Simulation summary

monoclinic HfZrS₃Se (space group C2/m) / r2SCAN+D3(BJ) / m_h* (harmonic average over directions) 0.763 m_e
tetragonal Mg₂La₂Sb₂N(001) (space group I4/mmm), t_film = 8.0 Å / PET-OMAD-S (machine-learned potential) / surface energy per unit area 0.3 J m-2
hexagonal CaPd₂Ga₃ (space group P6/mmm) / BEEF-vdW / electronic density of states near the Fermi level (within about 0.4 eV) 0.433 states/eV per atom
BaCu2HfSe4 (space group I222), (001) surface, 12.7 Å film / TM / VBM depth below vacuum 5.1 eV
triclinic ordered Zr₅Mo₀.₅W₀.₅ (space group P-1) / hybrid DFT (HSE06) / electronic density of states near the Fermi level (within about 0.4 eV) 0.972 states/eV per atom / mixing energy relative to Zr₅Mo and Zr₅W in the C2/m structure -0.306 meV/atom
Cd5S4Se (space group R-3m) / DFT (PBEsol) / volume 20 Å³/atom
monoclinic Pb₄Cd₃S₃Se₄ (space group Cm) / hybrid DFT (HSE06) / calculated band gap E_g 0.9 eV
trigonal CsHgTlCl₆ (space group P312), Pb dopant on a Tl site, site fraction 1/6 / hybrid DFT (HSE06) / calculated maximum bandgap in the neighbourhood of the Fermi energy 1.506 eV / calculated occupied-unoccupied gap 0.957 eV / net spin magnetic moment per cell 1 μB / largest local magnetic moment (spin contribution) 0.243 μB
HfZrTa4Mo2C6 (space group Pm) / HSE12s / electronic density of states near the Fermi level (within about 0.4 eV) 0.181 states/eV per atom
Ca₆Pd₅Ag, (010) film, slab thickness ca. 15 Å, Miller indices {110} in the underlying cubic lattice, La substitution at the outermost Ca positions / DFT (PBEsol) / electronic density of states near the Fermi level (within about 0.2 eV) 0.631 states/eV per atom
YHfSb (space group P4/nmm), neutral H interstitial, 24-atom cell / DFT (PBEsol) / electronic density of states near the Fermi level (within about 0.4 eV) 0.715 states/eV per atom
tetragonal Pb₇SeTe₆ (space group I4/mmm), neutral Te antisite on the Pb site (site 2 of 4), 28-atom cell, chemical potentials of the pure elements / DFT (r2SCAN) (remark: doubtful) / formation energy E_f 1.7 eV
LuBiO4 (space group C2/c), (010) surface, 16.4 Å film / hybrid DFT (HSE06) / calculated E_g (direct) 2.441 eV
monoclinic Hf₂ZrTiSe₈ (space group P2), sheet, 2-layer slab / HSE06+D3 / mean distance to the closest neighbouring atom 2.606 Å / thickness excluding van der Waals radii 9.489 Å / average spacing between adjacent layers 6.327 Å
Y3RhPd2In2Sn (space group Cm), neutral Y vacancy (site 2 of 2), 27-atom cell, from the pure elements / DFT-LDA (remark: doubtful: it includes the strain energy of another functional's geometry) / formation energy E_f 3.9 eV
monoclinic Pd₈CuIn₂ (space group C2/m) / DFT (PBEsol) / E_f -0.3 eV per atom
tetragonal Mg₂ZnN₂(100) (space group I4/mmm), t_film = 9.4 Å / HISS (remark: doubtful: it includes the strain energy of another functional's geometry) / surface energy per unit area 1.8 J m-2
monoclinic ordered In₀.₅Ga₀.₅S (space group Cm), sheet, 3-layer slab / HSE06+D3 / mean distance to the closest neighbouring atom 2.390 Å / thickness excluding van der Waals radii 12.87 Å / average spacing between adjacent layers 4.954 Å
SrAu4ZnIn (space group I-4m2), (100) surface, 7.1 Å film / DFT (r2SCAN) / work function Φ 4.2 eV
tetragonal TaTi₂O₆ (space group P4₂/mnm) / hybrid DFT (HSE06) / largest local magnetic moment (spin contribution) 0.379 μB
cubic IrGe₂ (space group Fm-3m), Sb dopant on a Ge site, site fraction 1/16 / DFT (PBEsol) / electronic density of states near the Fermi level (within about 0.4 eV) 0.412 states/eV per atom
tetragonal ruthenium monoboride (RuB) (space group I4₁md) / PET-OMAD-S (machine-learned potential) / E_f -0.3 eV per atom
orthorhombic BaO₆Cl₂(010) (space group Fdd2), t_film = 10.0 Å / r2SCAN+rVV10 (remark: doubtful: it includes the strain energy of another functional's geometry) / surface energy per unit area 0.3 J m-2
Mn3Fe3Co2Ni2 (space group P4mm), Cu substituting for Ni (site 1 of 2), 25% Cu / DFT (PBEsol) (remark: doubtful) / electronic density of states near the Fermi level (within about 0.4 eV) 1.306 states/eV per atom / spin polarization ratio near the Fermi energy 10.51 % / net spin magnetic moment per cell 17.6 μB / largest local magnetic moment (spin contribution) 2.351 μB